We ran PBEsol on monoclinic Hf₅N₅Ti in C2/m (remark: without LO-TO splitting) and found that its top optical phonon is 580 cm-1. When tetragonal BaOSb₂Sr₃ in I4mm is calculated with SevenNet-l3i5 (machine-learned potential) (remark: without LO-TO splitting), the top optical phonon is 275 cm-1. When W2S3Te in C2/m is calculated with rVV10 (remark: without LO-TO splitting), the top optical phonon is 397 cm-1. When orthorhombic Co₂Hf₃Rh in Cmmm is calculated with SevenNet-l3i5 (machine-learned potential) (remark: without LO-TO splitting), the top optical phonon is 158 cm-1. We ran PET-OMat-S (machine-learned potential) on NiAu2Zn in P4mm (remark: without LO-TO splitting) and found that its top optical phonon is 207 cm-1. We ran MACE-MPA-0 (machine-learned potential) on orthorhombic Al₄BaGa₂ in Cmmm (remark: without LO-TO splitting) and found that its top optical phonon is 247 cm-1. We ran PBEsol on cubic CuGaRhTa in F4̄3m (remark: without LO-TO splitting) and found that its top optical phonon is 188 cm-1. When tetragonal AlCo₂Ta₂ in P4/mbm is calculated with SevenNet-0 (machine-learned potential) (remark: without LO-TO splitting), the top optical phonon is 296 cm-1. We ran PBEsol on trigonal C₂P₂Ti₃V in P3m1 (remark: without LO-TO splitting) and found that its top optical phonon is 612 cm-1. We ran PBEsol on orthorhombic Co₅Ni₆Pd in Cmmm (remark: without LO-TO splitting) and found that its top optical phonon is 286 cm-1. We ran PBEsol on IrRh2Co4 in C2/m (remark: without LO-TO splitting) and found that its top optical phonon is 258 cm-1. When monoclinic distrontium divanadate in C2/m is calculated with CHGNet 0.3.0 (machine-learned potential) (remark: without LO-TO splitting), the top optical phonon is 838 cm-1. We ran SevenNet-0 (machine-learned potential) on tetragonal Ni₅Rh₄ in I4/mmm (remark: without LO-TO splitting) and found that its top optical phonon is 267 cm-1. When monoclinic Al₇Ga₂W₂ in C2/m is calculated with PBEsol (remark: without LO-TO splitting), the top optical phonon is 384 cm-1. When tetragonal AtBaH in P4/nmm is calculated with PET-MAD-S 1.6 (machine-learned potential) (remark: without LO-TO splitting), the top optical phonon is 779 cm-1. We ran PBEsol on orthorhombic AlCCo₂Y in Cmcm (remark: without LO-TO splitting) and found that its top optical phonon is 924 cm-1.